PtTiTe$_{2}$ (P3m1) by r2SCAN+rVV10 => energy of formation -0.76 eV/atom
LiMg$_{8}$Mn$_{2}$ScV$_{3}$O$_{15}$ (P1) by r2SCAN+U => energy of formation -2.75 eV/atom
CuMgCrTe$_{3}$ (P3m1) by r2SCAN+rVV10 => energy of formation -0.49 eV/atom
Ti$_{3}$Ni$_{4}$Bi$_{4}$ (I-42m) by DFT (r2SCAN) => energy of formation -0.31 eV/atom
GeF$_{2}$ (P2$_{1}$2$_{1}$2$_{1}$) by DFT (r2SCAN) => energy of formation -2.18 eV/atom; vs observed: formation enthalpy = -157.35 kcal/mol (298 K)
LaYIrO$_{5}$ (C2/m) by DFT (r2SCAN) => energy of formation -2.67 eV/atom
In3O4 (R3m) by DFT (r2SCAN) => energy of formation -1.66 eV/atom
MgSnSiO$_{5}$ (Pnnm) by r2SCAN+rVV10 => energy of formation -2.56 eV/atom
BeAlMoO$_{4}$ (Pnma) by r2SCAN+U => energy of formation -2.80 eV/atom
BiGaO3 (Amm2) by DFT (r2SCAN) => energy of formation -1.65 eV/atom
Cs$_{2}$NiFeO$_{4}$ (P222$_{1}$) by hybrid DFT (HSE06) => energy of formation -1.46 eV/atom
Rb$_{4}$NaGeO$_{3}$(NH)(NH$_{2}$) (P-1) by DFT (r2SCAN) => energy of formation -1.04 eV/atom
MgCd$_{2}$FeSn$_{2}$O$_{8}$ (Pmc2$_{1}$) by r2SCAN+U => energy of formation -1.83 eV/atom
GeNb$_{2}$O$_{7}$ (I4/mcm) by r2SCAN+rVV10 => energy of formation -2.41 eV/atom
AgPO$_{2}$F$_{2}$ (Pnma), no spin by r2SCAN+rVV10 => energy of formation -2.05 eV/atom
Na$_{4}$NbO$_{5}$ (C2/c) by DFT (r2SCAN) => energy of formation -2.09 eV/atom
Al3Si (P2/c) by DFT (r2SCAN) => energy of formation 0.09 eV/atom
MnThO$_{3}$ (Pnma) by r2SCAN+U => energy of formation -3.22 eV/atom
L12 TaCo3 (Pm-3m) by DFT (r2SCAN) => energy of formation -0.08 eV/atom
Mn$_{4}$Co (R-3m) by DFT (r2SCAN) => energy of formation -0.07 eV/atom
RaAg2Au4 (P42/mnm) by DFT (r2SCAN) => energy of formation -0.27 eV/atom
nitratine (NaNO$_{3}$) by DFT (r2SCAN) => energy of formation -1.00 eV/atom; vs observed: formation enthalpy = -466.68 kJ/mol (298 K)
hexagonal FeSe by DFT (r2SCAN) => energy of formation -0.26 eV/atom; vs observed: formation enthalpy = -75 kJ/mol (NiAs type, 298 K)
LaAu3Zn5 (Cmcm) by DFT (r2SCAN) => energy of formation -0.42 eV/atom
LaMn2Al2 (I4/mmm) by DFT (r2SCAN) => energy of formation -0.29 eV/atom
YMgRh$_{2}$IrZn (Cmc2$_{1}$) by DFT (r2SCAN) => energy of formation -0.57 eV/atom
Pt$_{3}$AgO (Pmmm) by DFT (r2SCAN) => energy of formation -0.13 eV/atom
CuFeO2 (Amm2) by r2SCAN+U => energy of formation -1.02 eV/atom; vs observed: CuFeO2 (R-3m): formation enthalpy = -122.5 kcal/mol (298 K)
distorted inverse spinel LiCuVO$_{4}$ by r2SCAN+U => energy of formation -1.97 eV/atom
Sr2MnOS3 (P21) by DFT (r2SCAN) => energy of formation -2.00 eV/atom
CrHfTiO$_{7}$ (R-3m) by r2SCAN+rVV10 => energy of formation -2.75 eV/atom
ScGa$_{3}$N$_{4}$ (Cmc2$_{1}$) by DFT (r2SCAN) => energy of formation -0.97 eV/atom